We ran HSE06 on r²SCAN geometries on a Ga atom (neighbours O at 1.92, 1.96, 1.98 and 2.01 Å; nearest metal Ga at 2.91 Å; 2.07 Å from the defect) with the most spin in its sphere at an O vacancy holding one H (charge 0; as H on metal; the missing O was bonded to 2 Ga; nearest metals Ga at 1.7 Å, Ga at 2.1 Å, Ga at 2.7 Å, Zn at 2.8 Å and Zn at 3.1 Å) in amorphous oxide with a metal composition of In:Ga:Zn = 1:4:1 (remark: not checked against measurements; a learned potential made the glass; it may ionize in a larger cell; this method's Ga and In couplings were 30 to 70% too small in two measured radicals; the isotropic part lacks core polarization; this form is never the stable one in HSE06) and found that its isotropic ⁶⁹Ga hyperfine coupling is 1528 MHz, its principal ⁶⁹Ga hyperfine value (smallest in size) is 1475 MHz, its principal ⁶⁹Ga hyperfine value (middle in size) is 1476 MHz and its principal ⁶⁹Ga hyperfine value (largest in size) is 1633 MHz.
When the gas-phase dissociative ionization e⁻ + Mo(CO)5(NMe3) → Mo(CO)4(NMe3)⁺ (rearranged) + CO + 2 e⁻ is calculated with B2GP-PLYP-D3(BJ)//ωB97X-D3(BJ) (remark: not checked against measurements), the thermochemical threshold energy at 0 K is 8.90 eV.
When the band of the O-H stretch of OH bonded to Si (2 modes per cell) at the reacting site after the step O-H* + O-MoOCl3* → (O)2MoOCl2* + HCl (earlier: MoOCl4 binds at O-H and loses Cl as HCl) on amorphous SiO2 surface with 4.1 OH groups per nm² (cell area 1.5 nm²) is calculated with PBEsol (remark: such values missed their lab check in r2SCAN+rVV10; one small patch, and a learned potential made the glass; another conformer than in r2SCAN+rVV10; the product may have lower forms), the harmonic wavenumber (intensity-weighted mean) is 3745 cm-1.
We ran ωB97M-V/SMD//B3LYP-D4 with no outer waters on the neutral complex [Sn(C2H3O2)(OH)(H2O)] in water (distorted trigonal pyramidal, singlet, ligand bound by 1 carboxyl O; ligand, in any protonation state: acetate) and found that its Wiberg bond order from Sn to the ligand's carboxyl O is 0.43, its Wiberg bond order from Sn to hydroxide is 0.68 and its Wiberg bond order from Sn to water is 0.34.
When the reaction Hf(N(CH3)2)3(Cp)* → Hf(N(CH3)2)2(Cp)* + N(CH3)2* on Si-terminated HfSi(210) (axes b < c < a) is calculated with harmonic transition-state theory on r²SCAN+rVV10//rev-vdW-DF2 (remark: the same calculation in rev-vdW-DF2 missed its lab check on barriers; DFT didn't follow the whole path), the log10 of the forward rate constant in s⁻¹ (200 °C) is 8.0, the log10 of the forward rate constant in s⁻¹ (300 °C) is 8.7, the log10 of the forward rate constant in s⁻¹ (400 °C) is 9.2, the log10 of the backward rate constant in s⁻¹ (300 °C, per site at unit coverages) is -4.6 and the log10 of the reaction probability per collision from the gas (300 °C) is 0.0.
We ran r²SCAN ΔSCF on r²SCAN+rVV10 geometries on a Cl atom (in Cl3Si; bonded to Si, and to Hf of the surface; one of 2 alike) of reacted SiCl4 (split into Cl3Si (on Hf and O) and Cl (with no bond to the surface)) on HfO2(-111) (monoclinic, hydroxylated, 2.3 terminal OH + 2.3 bridging OH + 2.3 H2O per nm²) (surface coverage 0.76 nm⁻²) (remark: not checked against measurements; other products may be lower) and found that its core-level Cl 2p3/2 binding-energy shift (relative to Cl bonded to Si in gaseous SiCl4) is -2.60 eV, its initial-state part of the Cl 2p3/2 shift (relative to Cl bonded to Si in gaseous SiCl4) is -1.04 eV and its final-state (screening) part of the Cl 2p3/2 shift (relative to Cl bonded to Si in gaseous SiCl4) is -1.56 eV.
We ran optB88-vdW on rev-vdW-DF2 geometries on an ordered monolayer of the phosphonic acid C6H7O3P (R-PO(OH)2 → RPO3H* + ½ H2, R = phenyl) on bare Rh(111) surface (Γ = 4.6 molecules nm⁻², 2/cell) (remark: not checked against measurements; noisy by about 0.05 eV) and found that its work function of the uncoated surface is 5.46 eV.
We ran DD-r²SCAN on the complex formed by a C-for-Al substitution and a Mg-for-Al substitution (C_Al–Mg_Al) in α-aluminum oxide (R-3c) (global-minimum configuration found for each charge state) (remark: the supercell may bias an open shell's anisotropy; not checked against measurements) and found that its lowest principal value of the elastic dipole (positive if it expands the crystal) (charge +1, Fermi level at the valence band top) is 1.9 eV, its middle principal value of the elastic dipole (positive if it expands the crystal) (charge +1, Fermi level at the valence band top) is 5.5 eV and its highest principal value of the elastic dipole (positive if it expands the crystal) (charge +1, Fermi level at the valence band top) is 24.3 eV.
When the gas-phase protolysis TaBr5 + (CH3)2NNH2 → Ta(CH3N(CH3)NH)Br4 + HBr is calculated with ωB97X-D3(BJ), the reaction entropy at 298 K and 1 bar is -23.5 J/(mol K) and the zero-point contribution to the reaction enthalpy is -12.2 kJ/mol.
When FE Hf0.5Zr0.5O2(111) (Pca2_1) between (111)-oriented iridium plates with no voltage across them (6 cation planes thick, ordered alloy, fcc Ir strained to fit the film, abrupt single-domain model, polarization counted from cubic fluorite, with 1/2 F added for each outermost cation at its top interface, polarized toward the top interface) is calculated with PBEsol on r²SCAN+rVV10 geometries (remark: not checked against measurements), the out-of-plane electric field in the film (negative if it opposes the polarization) is 1.7 MV/cm.
We ran RPBE on rescaled r²SCAN geometries on a free-standing 1.09 nm thick (001) film of HfSi2 (Cmcm) (6 atomic layers) (remark: not checked against measurements) and found that its excess energy over the bulk crystal (0 K) is 0.246 eV/atom and its excess energy per nominal surface area (0 K) is 1.30 J/m².
We ran RPBE//rev-vdW-DF2 on the reaction Ni(PF3)4* → Ni(PF3)3* + PF3* on Ni/Si-terminated NiSi(111) precovered with 2.6 Si per nm² (1.54 nm² cell) (remark: the reactant is unbound in this method, so this means little) and found that its activation barrier from the adsorbed reactant is 1.34 eV.
When a C atom (in C9H15Pt; bonded to 2 H and C, and to Pt of the surface) of the adsorbed product of the step Pt(MeCp)Me3 → C9H15Pt* + H* (Pt(MeCp)Me3 dissociates at a C-H bond of the ring's methyl) on Pt(111) surface with a 1/4 ML (2×2) oxygen overlayer in fcc hollow sites (surface coverage 0.94 nm⁻²) is calculated with r²SCAN ΔSCF on r²SCAN+rVV10 geometries (remark: its lab check passed, but had no case like this; the program warned about the relaxation's electronic state; the product may have lower forms), the core-level C 1s binding energy (from the Fermi level, calibrated to one measured line) is 283.58 eV.
We ran PBEsol on HSE06 geometries on a Rh-for-Zr substitution (Rh_Zr) in monoclinic zirconium dioxide (charge +1, spin 1, about C1 symmetry, nucleus: Zr with 7 O at 2.03 to 2.32 Å, 3.45 Å from the atom with the most spin) (remark: hardly checked against measurements for such a metal; the isotropic part is numerically unsure by about 3 MHz; the isotropic part lacks core polarization) and found that its isotropic ⁹¹Zr hyperfine coupling a is -4.98 MHz.
We ran PBEsol on rescaled r²SCAN geometries on a freestanding 1.02-nm-diameter nanowire oriented along the [010] direction of titanium monosilicide (TiSi) (Pnma) (20 atoms/cell, cell formula Ti10Si10) (remark: not checked against measurements) and found that its excess energy over the bulk crystal (0 K) is 0.940 eV/atom and its excess energy per nominal surface area (0 K) is 2.62 J/m².
When Ir in place of one Si atom in the top plane of the Co/Si-terminated CoSi(100) surface is calculated with rev-vdW-DF2 (remark: this method missed its lab check on pure metals; the clean slab may be magnetic), the substitution energy (Ir taken from solid Ir, Si returned to solid Si) is 2.04 eV.
When cadmium sulphide (CdS) (F-43m) (stretched along [100], otherwise unconstrained) is calculated with r²SCAN, the distance between the Cd-S neighbours that the load stretches most (at 0% tensile strain) is 2.544 Å, the distance between the Cd-S neighbours that the load stretches most (at 1% tensile strain) is 2.545 Å, the distance between the Cd-S neighbours that the load stretches most (at 2.5% tensile strain) is 2.548 Å, the distance between the Cd-S neighbours that the load stretches most (at 5% tensile strain) is 2.552 Å, the distance between the Cd-S neighbours that the load stretches most (at 7.5% tensile strain) is 2.558 Å and the distance between the Cd-S neighbours that the load stretches most (at 10% tensile strain) is 2.566 Å.
We ran r²SCAN on an Ti atom dissolved interstitially in amorphous LaAlO3 (lowest-energy site per supercell, averaged over supercells) (remark: not checked against measurements; a learned potential made the glass; charge or spin leaves the guest in some cells; inside a band) and found that its transition level above valence band (+1/0) is 4.31 eV.
We ran HSE06 on the complex formed by a Zr-for-La substitution and a native O interstitial (Zr_La–O_i) in A-lanthana (charge 0, spin 1/2, about Cs symmetry, nucleus: Zr with 5 O at 2.01 to 2.13 Å, part of the defect, 3.33 Å from the atom with the most spin) (remark: this charge is never the stable one; the isotropic part lacks core polarization) and found that its axial ⁹¹Zr hyperfine coupling b (A∥ = a + 2b) is -2.24 MHz.
We ran HSE06 on r²SCAN geometries on a Ga atom (with a share of the trapped electrons; neighbours O at 1.92, 1.94 and 1.95 Å; nearest metal Zn at 2.51 Å; 1.69 Å from the defect) at an O vacancy holding one H (charge -1; as H on metal; the missing O was bonded to 1 Ga and 2 Zn; nearest metals Zn at 1.6 Å, Ga at 1.7 Å, Zn at 2.1 Å, Zn at 3.2 Å and Ga at 3.3 Å) in amorphous oxide with a metal composition of In:Ga:Zn = 1:1:2 (remark: such values missed their lab check; a learned potential made the glass; it may ionize in a larger cell; metals trap two of the electrons, and in HSE06 such forms are almost never as stable as charge +1) and found that its quadrupole coupling C_Q of ⁷¹Ga is -28.0 MHz and its field-gradient asymmetry η is 0.19.
We ran rev-vdW-DF2 on Cu(P(CH3)3)Cp adsorbed on Al-terminated θ-CuAl2(001) precovered with 6.6 CH3 per nm² (surface cell area 1.83 nm²) (remark: this method missed its lab check on clean surfaces; it binds differently on the clean surface) and found that its change in adsorption energy from the clean surface (positive if weaker) is 1.15 eV.
When the complex formed by a Mg-for-B substitution and a H interstitial defect (Mg_B–H_i) in boron nitride (BN) (F-43m) (charge +1, spin 1/2, about Cs symmetry, nucleus: N with 3 B at 1.52 Å and 1 Mg at 1.86 Å, with the most spin) is calculated with HSE06 (remark: probably depends on the cell's size), the principal ¹⁴N hyperfine value (smallest in size) is -3.55 MHz, the principal ¹⁴N hyperfine value (middle in size) is -3.56 MHz, the principal ¹⁴N hyperfine value (largest in size) is 52.9 MHz and the core-polarization part of the isotropic ¹⁴N hyperfine coupling is -18.8 MHz.
When a Ga atom (bonded to 4 O; 2.40 Å from the defect) at interstitial H (charge -1; as a hydroxyl; nearest metals Ga at 2.3 Å, Ga at 2.4 Å, Ga at 2.6 Å, Ga at 2.7 Å and Zn at 3.1 Å) in amorphous GaZnO_x (Ga/Zn = 5/1) is calculated with r²SCAN (remark: not checked against measurements; a learned potential made the glass; metals trap two of the electrons; without the cell's charged background, about 0.2 eV higher per unit of positive charge; with the core hole its sign may differ), the initial-state Ga 1s binding-energy shift (relative to its element's mean in the defect-free film) is 0.03 eV and the initial-state Ga 1s binding-energy shift (relative to the same atom without the defect) is 0.07 eV.
We ran LAK on r²SCAN geometries on a Zn atom (bonded to 4 O; 3.64 Å from the defect) at an O vacancy (charge +2; the missing O was bonded to 2 In and 2 Zn; nearest metals Zn at 2.3 Å, Zn at 2.4 Å, In at 2.5 Å, In at 2.6 Å and Zn at 2.9 Å) in amorphous InZnO_x (In/Zn = 1/3) (remark: such values missed their lab check; a learned potential made the glass) and found that its quadrupole coupling C_Q of ⁶⁷Zn is 11.9 MHz.